When C_N-Va_N in sinoite (N2OSi2) (charge -1, spin 1/2, about C1 symmetry, nucleus: Si with 1 O at 1.66 Å, 1 N at 1.75 Å and 1 C at 1.76 Å, 2.99 Å from the atom with the most spin) is calculated with r²SCAN on HSE06 geometries (remark: the isotropic part lacks core polarization), the ²⁹Si a_iso is -269 MHz and the ²⁹Si dipolar hyperfine coupling T (A∥ = a_iso + 2T) is -17.4 MHz.
We ran DD-PBE0 on HSE06 geometries on N_Si-Pt_Si in Si (charge 0, spin 1/2, about C1 symmetry, nucleus: Si with 3 Si at 2.35 to 2.36 Å and 1 Pt at 2.37 Å, 2.37 Å from the atom with the most spin) (remark: this charge is never the stable one; the isotropic part lacks core polarization) and found that its ²⁹Si a_iso is -119 MHz and its ²⁹Si dipolar hyperfine coupling T (A∥ = a_iso + 2T) is -18.4 MHz.
We ran DD-PBE0 on HSE06 geometries on the point defect Cu_Si in 4H-CSi (4H polytype, charge -2, spin 1/2, on the hexagonal site of Si, about Cs symmetry, nucleus: Si with 4 C at 1.81 to 1.91 Å, 3.06 Å from the atom with the most spin, mean of 2 alike) (remark: the isotropic part lacks core polarization) and found that its ²⁹Si a_iso is -10.3 MHz and its ²⁹Si dipolar hyperfine coupling T (A∥ = a_iso + 2T) is -0.79 MHz.
We ran HSE06 hybrid DFT on Si_N-H_i in β-N4Si3 (charge -1, spin 1/2, on the N site with 3 Si at a mean 1.74 Å, about C1 symmetry, nucleus: Si with 1 H at 1.57 Å and 3 Si at 2.14 to 2.22 Å, part of the defect and with the most spin) (remark: this charge is never the stable one; the isotropic part lacks core polarization) and found that its ²⁹Si a_iso is -487 MHz and its ²⁹Si dipolar hyperfine coupling T (A∥ = a_iso + 2T) is 13.4 MHz.